{"compound": "surface reaction AlHBr* → AlBr* + H* on the Al-terminated γ-TiAl(110) surface", "method": "RPBE//rev-vdW-DF2", "remark": "this method puts whole depositions too far uphill", "reaction energy E_rxn, non-interacting separate adsorbates [eV]": -0.42}
{"compound": "thermal ALD of IrSi on Si-terminated IrSi(011) (axes b < a < c) from Ir(EtCp)(cod), then SiHCl3, then H2", "system": "doses: 10 Pa for 2 s then 100 Pa for 10 s then 100 Pa for 10 s, with 5 s purges, cod: 1,5-cyclooctadiene", "method": "a mean-field microkinetic model on RPBE//rev-vdW-DF2 (worse than guessing on published processes)", "remark": "this model missed its lab check; growth from the precursor alone may be false; the model has no sink for the precursor's carbon, so any that stays limits growth; some by-products' volatility is assumed; no growth of IrSi; that may be false, as this functional puts deposition too far uphill; not yet steady", "net Ir GPC at 300 °C [atoms/nm²]": 0.00, "net Si GPC at 300 °C [atoms/nm²]": 0.0079, "net Ir GPC at 400 °C [atoms/nm²]": 0.00, "net Si GPC at 400 °C [atoms/nm²]": 0.011}
{"compound": "aqueous cleavage of the Si-O bond of SiF-O at a corner of the cage Si4O6, whose other corners bear H (a cluster model of SiO2) by F⁻", "system": "with 3 extra explicit water molecules and 1 M etchant, via an associative route", "method": "r2SCAN-D4/SMD//B3LYP-D4", "remark": "this method missed its lab check", "complexation free energy at 25 °C (reactant complex minus separated reactants) [kJ mol⁻¹]": 40.1, "Gibbs free energy change for forming the intermediate adduct from the separated reactants at 25 °C [kJ mol⁻¹]": -18.7, "Gibbs energy of the Si–O cleavage transition state (TS2) at 25 °C measured from the reactants at infinite separation [kJ mol⁻¹]": -7.8, "relative free energy of the product complex (PC) at 25 °C, with the sum of the isolated reactants set to zero [kJ mol⁻¹]": -88.0}
{"compound": "NH2/OH/NH-terminated amorphous Si2N2O (1.7, 3.4 and 3.4 groups/nm², respectively)", "system": "reaction N-H* + PCl3 → N-PCl2* + HCl, 1.18 nm² supercell", "method": "ωB97M-V//r2SCAN+rVV10", "remark": "not checked against measurements; its edge-sharing tetrahedra may be unusually reactive; one patch of a glass that a learned potential made; the adsorbed by-product has given its proton to another atom; the slab has a lower form", "reaction energy to the adsorbed products, relative to the separated reactants [eV]": -0.93, "reaction energy for desorption of the gaseous product [eV]": 0.62}
{"compound": "amorphous In-Ga-Zn oxide (In:Ga:Zn = 1:1:2)", "system": "In atom (bonded to 6 O at 2.02 to 2.64 Å), defect-free, quenched sample 5", "method": "DFT (r2SCAN)", "remark": "such values missed their lab check, which had only other elements; a learned potential made the glass", "¹¹⁵In quadrupolar coupling constant C_Q [MHz]": -288, "electric-field-gradient (EFG) asymmetry η": 0.43}
{"compound": "loss of one F atom from adsorbed SiFCH3 to the Co/Si-terminated CoSi(100) surface, leaving SiCH3* and F*", "method": "r2SCAN+rVV10//rev-vdW-DF2", "remark": "not checked against measurements; the slab's lower magnetic state isn't used", "reaction energy E_rxn, non-interacting separate adsorbates [eV]": 0.14}
{"compound": "[Au(SO3)(H2O)]⁻ in aqueous solution", "system": "linear, singlet, ligand bound by 1 S; ligand, in any protonation state: sulfite", "method": "ωB97M-V/SMD//B3LYP-D4 with 12 explicit outer waters", "summed IAO partial charge of the outer waters [e]": -0.24}
{"compound": "the gas-phase ion-pair formation e⁻ + MoHF3 → MoHF2⁺ + F⁻ + e⁻", "method": "ωB97M-V//ωB97X-D3(BJ)", "remark": "not checked against measurements", "thermochemical reaction threshold ΔE(0 K) [eV]": 10.87}
{"compound": "m-HfO2", "system": "Au dopant on a Hf site, total magnetic moment 0 μB for q = -3 and 1 μB for q = -4", "method": "DD-r2SCAN", "remark": "it has rearranged away from the named sites; one charge is never the lowest (negative U); the host also self-traps holes; such values missed their lab check", "vertical PL energy, valence band hole captured by the defect at q = -4 [eV]": 3.90}
{"compound": "polar orthorhombic (Pca21) ZrO2 with Gd on 6.25% of the cation sites and compensating vacancies on 1.56% of the O sites", "system": "(001) film at -1% biaxial strain, one quasi-random Zr30Gd2O63 cell", "method": "r2SCAN+rVV10", "remark": "not checked against measurements", "lattice parameter a [Å]": 5.224, "unit-cell edge b [Å]": 5.037, "c [Å]": 5.160}
{"compound": "amorphous InZnO_x (In/Zn = 1/3)", "system": "O atom (of those within 4 Å) whose 1s level changes most at an O vacancy holding one H (charge -1; with two electrons trapped on metals)", "method": "HSE06 ΔSCF on r2SCAN geometries", "remark": "not checked against measurements; a learned potential made the glass; most sites may ionize in a larger cell; some sites include a lasting rearrangement of the glass; most sites are probably less stable than at charge +1", "1σ scatter in ΔE_B(O 1s) over 9 sites [eV]": 0.74}
{"compound": "vacancy on an O site in a stack of m-HfO2(010) with W(110) electrodes on both sides", "system": "interface #1, 4.2 Å from the electrode's outermost atomic layer, in the monoclinic phase of HfO2, CN = 3 (Hf), 9.4×10¹³/cm²", "method": "hybrid DFT (HSE06)", "remark": "one site in one model; not checked against measurements", "ΔE_f at the gate-electrode Fermi level, O2 molecules as reference [eV]": 6.19, "energy cost of moving oxygen from this site to an interstitial site deep in the electrode (negative when favourable) [eV]": 6.84, "energy change on moving this site's O atom to the closer interface (negative if energetically favorable) [eV]": 1.40}
{"compound": "gas-phase reaction GeEt → Ge + Et", "method": "ωB97M-V//PBE0-D3(BJ)", "bond dissociation energy at 298 K (as an enthalpy) [kJ mol⁻¹]": 227.1, "Gibbs free energy change of the reaction at 298 K and 1 bar [kJ mol⁻¹]": 192, "Gibbs free energy change of the reaction at 500 K and 1 bar [kJ mol⁻¹]": 167, "Gibbs free energy change of the reaction at 700 K and 1 bar [kJ mol⁻¹]": 142}
{"compound": "amorphous SiO2 with 4.1 OH/nm²", "system": "HfCl4 adsorbed on a full inhibitor layer of butylphosphonic acid (bound by BuPO3H2 + OH* → PC4H10O3* + H2O; 3.4 per nm²), 1.45 nm² supercell", "method": "ωB97M-V//r2SCAN+rVV10", "remark": "not checked against measurements; includes a rearrangement of the surface; one patch of a glass that a learned potential made; the slab has a lower form", "energy of molecular adsorption, with negative values meaning bound [eV]": -2.24}
{"compound": "atomic Cl adsorbed on zinc-blende ZnS(110), with one H2S for each top Zn, a third of them split into SH and H", "system": "coverage of 0.82 nm⁻²", "method": "ωB97M-V//r2SCAN+rVV10", "remark": "not checked against measurements; the surface is metastable, as it has a lower form; at best metastable, as a reacted form is lower in r2SCAN+rVV10", "ΔE_ads (negative means binding) [eV]": -1.02, "adsorption energy relative to ½ Cl2 [eV]": 0.23}
{"compound": "LiPdIn2", "space_group": "Fm-3m, #225", "system": "(110) single crystal, transport along [1-10], fully diffuse surface scattering (p = 0)", "method": "r2SCAN + a Boltzmann size-effect model", "remark": "not checked against measurements; its bulk resistivity comes from a calculation that missed its lab check", "295 K resistivity of a square nanowire, 5 nm × 5 nm cross-section [μΩ cm]": 36.1, "295 K resistivity of a square nanowire, 10 nm × 10 nm cross-section [μΩ cm]": 22.6, "295 K resistivity of a square nanowire, 20 nm × 20 nm cross-section [μΩ cm]": 15.7}
{"compound": "CH2C(CH)O/Pt(111)", "method": "rev-vdW-DF2", "remark": "this method missed its lab check", "reaction energy to form it from the gases CH4, H2O and H2 [eV]": 3.43}
{"compound": "reaction IrCl(CO)3(g) + HCOOH(g) → Ir(s) + CO2(g) + 3 CO(g) + 1/2 H2(g) + HCl(g)", "method": "ωB97M-V with measured sublimation enthalpies", "remark": "this method missed its lab check", "reaction enthalpy at 298 K [eV]": 0.97}
{"compound": "triply charged cation [Fe(C3H4N2)(H2O)5]³⁺ in water", "system": "octahedral, sextet, ligand bound by 1 ring N, protonated at ring N; ligand, in any protonation state: imidazole", "method": "B3LYP-D4/C-PCM with no outer waters", "highest normal-mode frequency (harmonic) [1/cm]": 3804}
{"compound": "gas-phase ligand exchange Rh(MeCp)(chd) + AlH3 → RhH(chd) + AlH2(MeCp)", "system": "chd: 1,3-cyclohexadiene", "method": "transition-state theory with Eckart tunneling on ωB97M-V//ωB97X-D3(BJ)", "remark": "not checked against measurements; in ωB97M-V at 300 °C it's limited by the products' separation, so only an upper bound; one step's saddle wasn't found in DFT", "log₁₀[k_∞(100 °C)/(cm³ molec⁻¹ s⁻¹)]": -27.3, "log₁₀[k_∞(200 °C)/(cm³ molec⁻¹ s⁻¹)]": -22.9, "log₁₀[k_∞(300 °C)/(cm³ molec⁻¹ s⁻¹)]": -20.0, "log₁₀[k_∞(400 °C)/(cm³ molec⁻¹ s⁻¹)]": -17.9}
{"compound": "Cu", "space_group": "Fm-3m", "system": "Fe on Cu's site", "method": "DFT (r2SCAN)", "Fe Bader charge [e]": 0.47, "magnetic moment on the Fe atom [Bohr magnetons]": 2.92, "defect relaxation volume [Å3]": 1.4, "shortest iron-copper distance [Å]": 2.54}
{"compound": "InGaZnO4", "space_group": "P2/m, #10", "system": "N–Zn defect pair (N_O–Zn_Ga), Ga and Zn ordered in rows, charge +1, spin 1/2, on the O site with 2 Ga and 2 Zn at a mean 1.99 Å, about Cs symmetry, nucleus: In with 6 O at 2.11 to 2.21 Å, 2.97 Å from the atom with the most spin", "method": "hybrid DFT (HSE06)", "remark": "this charge is never the stable one; the isotropic part lacks core polarization", "¹¹⁵In hyperfine A-tensor eigenvalue with the smallest absolute value [MHz]": -36.5, "A(¹¹⁵In) principal value (second largest in magnitude) [MHz]": -37.5, "principal ¹¹⁵In hyperfine coupling constant of largest magnitude [MHz]": -39.5}
{"compound": "Si(100)-(2×1):Cl with one Cl per dimer atom", "system": "etch step (*Si)2(*SiCl)Si• + CHF3(g) → (*Si)2(*SiCl)SiF + CHF2(g) (the dangling bond taking F from CHF3), 1.18 nm² surface cell", "method": "r2SCAN+rVV10", "bond length d_Si–F in the product for the bond formed in the reaction [Å]": 1.60}
{"compound": "bond scission in adsorbed CH2CCHC(CH2)O yielding CH2CCHCCH2* + O* on the Ni/Si termination of NiSi(010) (Miller indices for b < a < c)", "method": "harmonic transition-state theory on rev-vdW-DF2", "remark": "this method missed its lab check on barriers", "log10 of the forward rate coefficient in s⁻¹ at 200 °C": 3.0, "log10 of the forward rate coefficient in s⁻¹ at 300 °C": 4.8, "log10 of the forward rate coefficient in s⁻¹ at 400 °C": 6.0, "300 °C reverse rate constant per site at unit coverages, log10(k/s⁻¹)": -3.6}
{"compound": "the gas-phase reaction Co(CO)2(NO)(NMe3) → Co(CO)(NO)(NMe3) + CO", "method": "a collision-limit estimate on PBE0-D3(BJ)", "remark": "not checked against measurements; the functionals disagree widely", "log10 of an upper bound on the high-pressure rate constant in s⁻¹ at 200 °C": 4.5, "log10 of an upper bound on the high-pressure rate constant in s⁻¹ at 300 °C": 6.9, "log10 of an upper bound on the high-pressure rate constant in s⁻¹ at 400 °C": 8.7}
{"compound": "β-Ga2O3", "system": "C–C defect pair (C_O–C_O), lowest-energy configuration for each charge state", "method": "DFT (r2SCAN)", "remark": "the supercell may bias an open shell's anisotropy; not checked against measurements", "lowest eigenvalue of the elastic dipole tensor in charge state +1, with the Fermi level at the VBM (positive for lattice expansion) [eV]": 0.1, "intermediate principal value of the elastic dipole tensor (positive = expansive) for charge state +1, Fermi level at the VBM [eV]": 11.4, "highest principal component of the elastic dipole tensor, P_max (charge state +1, Fermi level at the valence band maximum, positive for expansion of the host) [eV]": 14.2}
{"compound": "the gas-phase addition OsO4 + H2 → OsO2(OH)2", "method": "r2SCAN-D4//ωB97X-D3(BJ)", "remark": "not checked against measurements", "reaction enthalpy ΔH_r (298 K) [kJ mol⁻¹]": -64.8}
{"compound": "gas-phase electron-impact dissociative ionization Ge(CF3) + e⁻ → CF3⁺ + Ge + 2e⁻", "method": "ωB97M-V//ωB97X-D3(BJ)", "remark": "not checked against measurements; an atom's spin-orbit lowering may be too small", "thermochemical reaction threshold ΔE(0 K) [eV]": 11.54}
{"compound": "bixbyite Sc2O3", "system": "B dopant on an O site", "method": "G₀W₀@r2SCAN + r2SCAN relaxation energies", "remark": "an unsure finite-size correction; the host's gap may be too narrow; the carriers probably lie mostly on the host's atoms; not converged with the cell's size; not checked against measurements", "E(+3/+5) - E_VBM [eV]": 2.99}
{"compound": "interstitial H in a TaN(001)/a-HfO2/TaN(001) stack with an excess of 4.8 O per nm²", "system": "depth in electrode 3.2 Å (from interface 1), sheet density 8.0×10¹³ cm⁻²", "method": "DFT-PBEsol", "remark": "one site in one model; includes a wider rearrangement of the stack; not checked against measurements", "ΔE_f at the gate-electrode Fermi level, H2 molecules as reference [eV]": 0.68}
{"compound": "B2Cl4 → BCl2 + BCl2 (gas phase)", "system": "parent molecule: diboron tetrachloride", "method": "PBE0-D3(BJ)//ωB97X-D3(BJ)", "remark": "not checked against measurements", "dissociation energy at 0 K [eV]": 4.17}
{"compound": "beta-Si3N4", "system": "interstitial N, spin-polarized, total moment 1 μB at charge state -2 and 0 μB at charge state -3, not the lowest-energy structure but a metastable one at charge state -2", "method": "HISS", "remark": "one charge is never the lowest (negative U); an unsure charge correction", "ΔQ in the one-dimensional configuration coordinate diagram (-2/-3) [amu^½ Å]": 1.34, "largest atom displacement on changing charge state, -2/-3 [Å]": 0.13}